Calculated properties

- beta-quartz SiO2, -3% equibiaxial strain in (10-10): PBE (remark: doubtful) strain energy E_s 17.18 meV atom⁻¹
- ordered In0.2Ga0.4Al0.4As (space group No. 8), +2% equibiaxial strain in (001): PET-OMAD-S (machine-learned potential) strain energy E_s 6.227 meV atom⁻¹, half-trace of the in-plane stress tensor (compression negative) 2.056 GPa
- HfSeO, sheet, +2% biaxial strain in its plane: PBEsol (remark: doubtful) strain energy E_s 12.48 meV atom⁻¹
- GeSiO4 (space group Cmmm), -2.4% uniaxial strain along [001]: PET-OMAD-S+D3(BJ) (machine-learned potential) strain energy E_s 8.058 meV atom⁻¹, uniaxial stress (tension positive) -12.86 GPa
- W-Mo compound WMo5 (space group No. 123), -0.8% uniaxial strain parallel to [001]: EAM (force field) strain energy E_s 1.198 meV atom⁻¹, uniaxial stress (tension positive) -3.033 GPa
- half-Heusler TiPtGe (space group No. 216), -0.5% equibiaxial strain in (111): LDA (remark: doubtful: it includes the strain energy of another functional's geometry) strain energy E_s -1.545 meV atom⁻¹
- In6TeS2Se3, free-standing 2D crystal, +1.2% equibiaxial in-plane strain: PBE strain energy E_s 1.914 meV atom⁻¹, average in-plane stress (tensile positive) 0.723 N/m
- ordered SrZr0.5Ti0.5O3 (space group No. 87), -1.5% uniaxial strain parallel to [110]: rigid-ion Morse (force field) strain energy E_s 2.018 meV atom⁻¹, uniaxial stress (tension positive) -3.352 GPa
- PbTiO3 (space group R3m), -2% uniaxial strain along [0001]: PBEsol strain energy E_s 3.111 meV atom⁻¹, uniaxial stress (tension positive) -3.838 GPa
- Ge3Si2C (space group No. 8), sheared by +1.5% between the [001] and [010] axes: GFN1-xTB (tight binding) (remark: doubtful: the cells may differ in a second way, such as a distortion that only some of them made, so their differences needn't come from the stated change) strain energy E_s 0.046 meV atom⁻¹
- La2InAl2Sb (lanthanum indium aluminum antimonide) (space group No. 44), -3% equibiaxial strain in (001): r2SCAN strain energy E_s 16.97 meV atom⁻¹, half-trace of the in-plane stress tensor (compression negative) -3.341 GPa
- PNbS4 (space group No. 82), +1% equibiaxial strain in (001): r2SCAN strain energy E_s 0.188 meV atom⁻¹, half-trace of the in-plane stress tensor (compression negative) 0.116 GPa
- HfGeO4 (space group No. 88), sheared by +6.75% between the [100] and [001] axes: PBEsol strain energy E_s 11.69 meV atom⁻¹, shear stress τ 5.338 GPa
- n = 2 Ruddlesden–Popper Sr3Ti2O7, -2% equibiaxial strain in (001): rigid-ion Morse (force field) strain energy E_s 7.540 meV atom⁻¹, half-trace of the in-plane stress tensor (compression negative) -4.791 GPa
- Ta2O5 (tantalum oxide) (space group No. 59), -1% equibiaxial strain in (001): PBE strain energy E_s 4.656 meV atom⁻¹, half-trace of the in-plane stress tensor (compression negative) -4.849 GPa
- TiSiC2 (space group No. 156), +2% biaxial strain parallel to (0001), zero out-of-plane strain: PET-OMat-S (machine-learned potential) strain energy E_s 12.31 meV atom⁻¹, half-trace of the in-plane stress tensor (compression negative) 7.900 GPa
- ordered Zn2Ge0.5Si0.5O4 (space group No. 82), sheared by +2.4% between the [001] and [100] axes: rigid-ion Morse (force field) strain energy E_s 1.457 meV atom⁻¹, shear stress τ 1.663 GPa
- ordered Na0.5Li0.5Ta0.5Nb0.5O3 (space group No. 146), -3% equibiaxial strain in (11-20): PBE strain energy E_s 16.32 meV atom⁻¹, half-trace of the in-plane stress tensor (compression negative) -7.666 GPa
- YSc3AlN5 (yttrium scandium aluminum nitride) (space group No. 8), -0.5% equibiaxial strain in (010): PBEsol strain energy E_s 0.873 meV atom⁻¹, half-trace of the in-plane stress tensor (compression negative) -2.101 GPa
- NbP (niobium phosphide) (space group No. 109), +2.25% equibiaxial strain in (001): PBE strain energy E_s 16.56 meV atom⁻¹, half-trace of the in-plane stress tensor (compression negative) 7.492 GPa
- ordered Zr0.5Ti0.5NbN2 (space group No. 12), +1% uniaxial strain parallel to [100]: MACE-MPA-0 (machine-learned potential) strain energy E_s 0.645 meV atom⁻¹, uniaxial stress (tension positive) 1.932 GPa
- cubic LaAlO3 (space group No. 221), +3% uniaxial strain parallel to [111]: PBEsol strain energy E_s 10.59 meV atom⁻¹, uniaxial stress (tension positive) 10.62 GPa
- BAs (space group P63/mmc), +4.5% uniaxial strain along [11-20], other dimensions held: rev-vdW-DF2 strain energy E_s 35.34 meV atom⁻¹, uniaxial stress (tension positive) 13.10 GPa
- wurtzite CdS, +2% equibiaxial strain in (10-10): SevenNet-l3i5+D3(BJ) (machine-learned potential) strain energy E_s 4.085 meV atom⁻¹, half-trace of the in-plane stress tensor (compression negative) 1.316 GPa